LaRh2P2 (space group P3221), neutral La-on-Rh antisite (site 2 of 2), 30-atom cell, from the pure elements by r2SCAN meta-GGA => formation energy 2.95 eV